Simulation summary

## RuCr₈ (I4/mmm)
GGA-PBEsol results
remark: the magnetic order is undecided
largest atomic moment: 0.42 μB
magnetisation: 0.00 T
size of the spin polarisation at Fermi level: 0.00 %
lead of parallel spins over the best other order: -1 meV per magnetic atom